Calculated properties

formula; system; theory; remark; result
dissociation of adsorbed MoF6 into adsorbed MoF5 and F on CH3-precovered Mo(321) (5.4 CH3 per nm²); slab cell with a surface area of 1.11 nm²; harmonic transition-state theory on optB88-vdW//rev-vdW-DF2; "the same calculation in rev-vdW-DF2 missed its lab check on clean surfaces' barriers; it may split as it lands; may be too fast, as any rise to the separated fragments isn't counted; further bonds break past the saddle"; "log10(k_f/s⁻¹) at 200 °C 12.5; log10(k_f/s⁻¹) at 300 °C 12.5; log10(k_f/s⁻¹) at 400 °C 12.5"
a-In–Ga–Zn–O with cation ratio In:Ga:Zn = 2:1:2; In atom (bonded to 6 O at 2.04 to 2.33 Å), melt-quench model no. 5, without defects; HSE06 on r2SCAN geometries; "such values missed their lab check, which had only other elements; a learned potential made the glass"; ¹¹⁵In quadrupolar coupling constant C_Q 180 MHz